Computed values

A neutral Ti vacancy in Zr3Ti2Pt3 [No. 193] (calculated in a cell of 32 atoms) was studied in r²SCAN, where its electronic density of states near the Fermi level (within about 0.4 eV) equals 0.913 states/eV per atom.
The (100) surface of BaCuSeF [P4/nmm] (4.2 Å film) was studied in HISS+SOC, where its EA equals 2.3 eV.
Within PET-OMat-S (machine-learned potential), the (11-20) surface plane of LuScO2 [No. 166] (film thickness 5.2 Å) is found to have a γ_surf of 1.1 J m-2.
A neutral Ge vacancy in CrRuFeGe [No. 160] (calculated in a cell of 32 atoms) was studied in GGA-PBEsol (remark: doubtful), where its total spin magnetic moment of the cell equals 0.171 μ_B and its maximum spin magnetic moment on a single atom equals 2.004 μ_B.
SrIrCuZn [R3m] was studied in mBEEF (remark: doubtful: it includes the strain energy of another functional's geometry), where its ΔHf equals -0.2 eV/atom.
A neutral Ge vacancy (site 5 of 5) in ordered Sn0.25Ge0.625Si0.125 [No. 6] (32-atom host supercell, chemical potentials taken from the elemental phases) was studied in SOGGA (remark: doubtful: it includes the strain energy of another functional's geometry), where its defect formation enthalpy ΔHf equals 2.1 eV.
Within rev-vdW-DF2, a neutral Pd vacancy (site 1 of 3) in Sc6Pd5In [No. 12] (calculated in a cell of 24 atoms) is found to have an electronic density of states near the Fermi level (within about 0.4 eV) of 0.773 states/eV per atom.
Within r²SCAN, neutral antisite Ta on the Al sublattice (site 1 of 2) in TaIr5Al4 [No. 123] (40-atom host supercell, chemical potentials taken from the elemental phases) (remark: doubtful) is found to have a defect formation enthalpy ΔHf of 1.4 eV.
Ti substituting for Ta (6-fold site) in ZrTa2 [P63/mmc] (1 in 24) was studied in HSE, where its electronic density of states near the Fermi level (within about 0.4 eV) equals 1.332 states/eV per atom.
Within r2SCAN+SOC, Ca substituting for Sr in infinite-layer SrCuO2 [P4/mmm] (1 in 8) is found to have an electronic density of states near the Fermi level (within about 0.4 eV) of 0.180 states/eV per atom.
A neutral interstitial H atom in LaInF6 [No. 225] (calculated in a cell of 32 atoms) was studied in DFT-LDA, where its total spin magnetic moment of the cell equals 1 μ_B.
Pb6Te3SeS2 [No. 47] was studied in PET-OMat-S (machine-learned potential), where its maximum phonon frequency at Γ (simulation cell) equals 186.3 cm^-1.
Within HSE, a Ni-on-Ag substitution in Hf2AgCu [No. 99] (site fraction 1/8) is found to have an electronic density of states near the Fermi level (within about 0.4 eV) of 0.429 states/eV per atom.
Within r²SCAN, Zr2TaRh [No. 123] is found to have an average volume per atom of 19 A^3/atom.
Within HSE, RbSbO2 [No. 15] is found to have a ΔHf of -1.5 eV/atom.
Cs6AgAuO2 [No. 187] was studied in GGA-PBEsol, where its electron band mass equals 0.50 m0.